First-principles data

Au5Sn6 [C2/m]
functional: r²SCAN
shear modulus: 11 GPa
Young's modulus: 30 GPa

monoclinic NbSbO5 [#14]
functional: HSE06
calculated lowest direct bandgap: 4.36 eV
bandgap calculated with spin–orbit coupling (SOC): 4.36 eV
calculated density: 5.90 g/cc
energy relative to the most stable decomposition products: -18 meV atom⁻¹

cubic MnFeNi6 [#225]
functional: r²SCAN
net magnetization: 1.36 Bohr magnetons per atom

rhombohedral NaCuS [#160]
functional: HSE06+D3
net magnetization: 0.00 Bohr magnetons per atom